Interstitial Cl in W [Im-3m] (under 1 bar of Cl2, if no compound forms) was studied in PBEsol on rescaled r2SCAN geometries (remark: not checked against measurements), where its log₁₀ solubility of Cl (Cl/host atomic ratio) at 100 °C equals -110.2, its log₁₀ solubility of Cl (Cl/host atomic ratio) at 400 °C equals -63.1 and its log₁₀ solubility of Cl (Cl/host atomic ratio) at 800 °C equals -41.2. Within r2SCAN, the Cl–vacancy complex in platinum (Pt) [Fm3̄m, no. 225] (equilibrated vacancies, P_HCl = P_H₂ = 1 bar, provided no compound phase forms) (remark: not checked against measurements; run without spin, though r2SCAN would give the crystal moments) is found to have a log₁₀ solubility of Cl (Cl/host atomic ratio) at 100 °C of -52.0, a log₁₀ solubility of Cl (Cl/host atomic ratio) at 400 °C of -30.5 and a log₁₀ solubility of Cl (Cl/host atomic ratio) at 800 °C of -20.5.